reaction Cu(P(CH3)3)(Cp)* → Cu(Cp)* + P(CH3)3* on Al-terminated θ-CuAl2(001) precovered with 6.0 C2H5 per nm², periodic surface cell of 1.83 square nanometres by rev-vdW-DF2 (remark: the surface itself rearranges; the layer rearranges into a higher form than its reference, and a lower one may exist; the search may have missed a lower arrangement of the layer; getting through the layer probably has a higher barrier) → Cu-P separation at the saddle point for the dissociating bond 2.98 angstrom, magnitude of the TS imaginary frequency with the slab atoms held fixed 29 1/cm, net adsorbate charge at the transition state from Bader analysis -0.43 e, ZPE correction to E_a,fwd -0.02 eV